{"compound": "wurtzite ZnO with Cd on 8.33% of the cation sites", "system": "(0001) film at +3% biaxial strain, one quasi-random Zn44Cd4O48 cell, single domain", "method": "r2SCAN+rVV10", "remark": "this method missed its lab check", "piezoelectric constant d33,f of a clamped film (along its normal) [pm/V]": 12.86}
{"compound": "cubic O₃Y₂", "space_group": "Ia3̄", "system": "substitutional F on the O site neighboring substitutional Si on the Y site, charge -1, C1 symmetry, atom: the defect's F, with 3 Y and 1 O as neighbours", "method": "r²SCAN", "on-site force constant (stiffest axis, with all other atoms held) [eV/Å²]": 15.7, "on-site force constant (middle axis, with all other atoms held) [eV/Å²]": 4.55, "on-site force constant (softest axis, with all other atoms held) [eV/Å²]": 2.75}
{"compound": "Ta_3 cluster on the clean NiAl(110) surface", "system": "lowest form found, unreacted with the surface", "method": "r2SCAN+rVV10", "remark": "this method missed its lab check", "binding energy per atom against isolated adatoms (positive if bound) [eV]": 0.96, "energy to detach one atom as an isolated adatom [eV]": 2.10, "energy per atom relative to the bulk metal [eV]": 2.04, "binding energy per atom against free atoms (positive if bound) [eV]": 6.26}
{"compound": "gas-phase addition TS for RuOF₄ + H₂S → Ru(OH)(SH)F₄", "system": "singlet path", "method": "ωB97X-D3(BJ)", "remark": "spin-contaminated", "magnitude of the imaginary frequency [cm-1]": 1191, "total Hirshfeld charge on the first reactant's atoms [e]": -0.21, "magnitude of the net spin population on the first reactant's atoms": 0.00}
{"compound": "P-3m1 HfS₂ doped with 3.1×10^20 cm^-3 Br on S sites (1.04% substitution)", "system": "bulk layered crystal, periodic array of neutral dopants, at the undoped r2SCAN+rVV10 lattice, no spin-orbit coupling", "method": "LAK on r2SCAN+rVV10 geometries", "remark": "not checked against measurements", "Fermi level above the conduction band edge (undoped host with as many electrons in rigid bands) [eV]": 0.072, "density of states at the Fermi level (undoped host with as many electrons in rigid bands) [per eV per cm³]": 7.1e+21}
{"compound": "InGaZnO₄ (amorphous, low density, 5.24 g/cm³)", "system": "In atom (bonded to 5 O; 3.94 Å from the defect) at an O vacancy with one H 2.4 Å away (charge -1; as H on metal; the missing O was bonded to 1 Ga and 2 Zn; the metals nearest to the vacant site are Zn at 1.5 Å, Ga at 1.6 Å, Zn at 1.6 Å, Zn at 3.5 Å and Ga at 3.6 Å)", "method": "LAK on r2SCAN geometries", "remark": "such values missed their lab check, which had only other elements; a learned potential made the glass; metals trap two of the electrons, and in HSE06 such forms are almost never as stable as charge +1", "quadrupole coupling C_Q of ¹¹⁵In [MHz]": -205}
{"compound": "SiH3SiH2 adsorbed on Si-terminated IrSi(011) (axes b < a < c) precovered with 2.5 CH2CHCH2 per nm²", "system": "1.57 nm² cell", "method": "RPBE//rev-vdW-DF2", "remark": "the same calculation in rev-vdW-DF2 missed its lab check on clean surfaces", "formation energy (against SiH4(g) and H2(g)) [eV]": -0.38}
{"compound": "one F atom on free-standing monolayer 1H-WS₂ with two S vacancies, one in each face and as close as they can be", "method": "rev-vdW-DF2 on r2SCAN+rVV10 geometries", "remark": "r2SCAN+rVV10 missed the one such barrier measured; bonds of the sheet break open; partly strain, at r2SCAN+rVV10's lattice constant", "energy relative to the free atom (at the transition state for passing through) [eV]": -0.93, "energy relative to ½ F2 (at the transition state for passing through) [eV]": 0.24, "energy relative to an adatom on the pristine sheet (at the transition state for passing through) [eV]": 0.74}
{"compound": "La₂O₃ in non-crystalline form", "system": "reaction La-O + H2 → La-H + H-O of one molecule with one La-O bond, at one 2.41 Å bond picked as typical, with the attacked La bonded to 7 O, and the leaving O to 3 La at angles of 104° and 122° to the bond, with the molecule beside it, before it reacts", "method": "r2SCAN+rVV10", "remark": "a learned potential made the glass; other bonds change too", "Bader charge of the attacked La [e]": 2.10, "Bader charge of the leaving O [e]": -1.37, "Bader charge of the molecule's attacking H [e]": 0.06, "Bader charge of the transferred H [e]": -0.10}
{"compound": "Al₂O₃ on arsenic-terminated (001) In₀.₅Ga₀.₅As", "system": "As atom (bonded to 1 Ga at 2.45 Å, 1 Al at 2.59 Å and 1 In at 2.67 Å; 2.3 Å from the defect's centre; 0.8 Å into the In0.5Ga0.5As from the interface) at an As dangling bond (backed by one Al, one Ga and one In) with added OH (charge -2; 0.1 Å into the In0.5Ga0.5As from the interface) in a stack", "method": "PBEsol ΔSCF on HSE06 geometries", "remark": "atoms' shifts narrowly missed their lab check; one small model of the interface; the alloy is an ordered stand-in; the passivant doesn't stay bonded at the defect; the defect has rebonded away from its first site", "core-level As 3d binding-energy shift (relative to the same atom without the defect) [eV]": -1.39, "initial-state part of the As 3d shift (relative to the same atom without the defect) [eV]": -1.08, "final-state (screening) part of the As 3d shift (relative to the same atom without the defect) [eV]": -0.31}
{"compound": "am-Ga₂O₃", "system": "O atom (bonded to 3 Ga at 1.83 to 2.26 Å), defect-free, quenched sample 6", "method": "LAK on r2SCAN geometries", "remark": "such values missed their lab check; a learned potential made the glass", "quadrupole coupling C_Q of ¹⁷O [MHz]": 5.04}
{"compound": "antipolar Pbca HfO₂ (001) slab in vacuum (6 cation layers)", "system": "indexed on a 10.0 × 5.2 × 5.0 Å cell, bare, doped with 2 Y for Hf and 1 O vacancy per 52 Å² cell, dopants in the outermost cation layer", "method": "one-shot HSE06 on r2SCAN+rVV10 orbitals and geometries", "remark": "not checked against measurements", "solution energy (taking up bixbyite Y2O3 and giving off monoclinic HfO2) [eV per Y]": -0.238}